A surface Ir atom (bonded to 9 Ir, and to 2 C of the adsorbate; 1.0 Å below the adsorbate-free surface's top heavy atom) beside intact adsorbed hexafluorobutadiene on 0.25 ML O(fcc)/Ir(111)-(2×2) (coverage 0.98 per nm²) was studied in r2SCAN ΔSCF on r2SCAN+rVV10 geometries (remark: its lab check passed, but had no case like this; at best metastable, as a reacted form is lower; a bond of the surface opens), where its core-level Ir 4f7/2 binding energy (from the Fermi level, calibrated to one measured line) equals 60.81 eV, its core-level Ir 4f7/2 binding-energy shift (relative to the substrate's own line) equals 0.00 eV, its initial-state part of the Ir 4f7/2 shift (relative to the substrate's own line) equals -0.27 eV and its final-state (screening) part of the Ir 4f7/2 shift (relative to the substrate's own line) equals 0.27 eV.